DFT results

[r2SCAN] Ag2AlInO4 (P-3m1): hole effective mass mh* in the (001) plane = 1.6 m₀, mh* (∥ c) = 4.0 m₀
[r2SCAN+rVV10] F8Sn2U (C2/m): hole eff. mass (b direction) = 12 m₀, hole effective mass perpendicular to the bc plane = 44 m₀
[r2SCAN] Ba2CdF6 (Immm): mh* (∥ c) = 6.8 m₀, hole effective mass along the a axis = 9.6 m₀, hole eff. mass (b direction) = 9.7 m₀
[r2SCAN] AmCs4O4 (C2/m): hole eff. mass (b direction) = 0.51 m₀, hole effective mass along the a axis = 44 m₀
[r2SCAN+rVV10] Zn3PCl3 (Pm): hole eff. mass (b direction) = 0.17 m₀, hole effective mass mh* at 11° from [001] = 2.7 m₀, hole effective mass mh* at 11° from the (100) normal = 3.1 m₀
[r2SCAN+rVV10] DyNa2SbTe4 (P2/m): effective hole mass along a direction 10° from the a axis = 0.16 m₀, mh* (10° from c*) = 0.74 m₀, hole eff. mass (b direction) = 0.86 m₀
[r2SCAN+rVV10] AmI6Rb (P-1): hole mass 6° off [011] = 0.66 m₀, hole mass 7° off [1−11] = 1.3 m₀, hole effective mass mh* at 24° from the (100) normal = 5.8 m₀
[r2SCAN] BiF6Sc (R-3): hole effective mass mh* in the (001) plane = 1.3 m₀, mh* (∥ c) = 1.6 m₀